Calculations on tetragonal RbAuTe2 (space group P4/mbm, no. 127) with r2SCAN+rVV10 yield an energy offset between the first and second valence bands of 0.04 eV.
Calculations on C16H16BrNO5 (space group P21) with r2SCAN+rVV10 yield an energy offset between the first and second valence bands of 0.00 eV.
Calculations on monoclinic Ga2GeBr8 (space group C2/m, no. 12) with r2SCAN+rVV10 yield an energy offset between the first and second valence bands of 0.51 eV.
Calculations on rhombohedral LiTl(BF4)2 (space group R-3, no. 148) with r2SCAN yield an energy offset between the first and second valence bands of 1.28 eV.